First-principles data

According to DFT-r2SCAN, tetragonal CsTcO4 has a magnitude of C_Q(Tc) of 2.37 MHz, a highest zero-field quadrupole resonance frequency of the Tc nuclei of 0.395 MHz, a V_zz(O) of 3.32 ×10²¹ V/m², a quadrupole asymmetry parameter for oxygen of 0.07, a magnitude of C_Q(O) of 2.05 MHz and a highest zero-field quadrupole resonance frequency of the O nuclei of 0.616 MHz.

According to DFT-r2SCAN, FeNi9In2 (P4/mmm) has a V_zz(Fe) of 0.03 ×10²¹ V/m², a V_zz(In) of 0.39 ×10²¹ V/m², a quadrupole asymmetry parameter for indium of 0.00, a magnitude of C_Q(In) of 7.25 MHz and a highest zero-field quadrupole resonance frequency of the In nuclei of 1.21 MHz.

According to DFT-r2SCAN, Sc2SiSb (Cmcm) has a density of states at the Fermi energy of 0.30 per eV per atom.

According to DFT-r2SCAN, hexagonal Hf3Zr3ZnBi2 (#189) has a V_zz(Bi) of 5.89 ×10²¹ V/m², a quadrupole asymmetry parameter for bismuth of 0.00, a magnitude of C_Q(Bi) of 60.1 MHz and a highest zero-field quadrupole resonance frequency of the Bi nuclei of 10.0 MHz.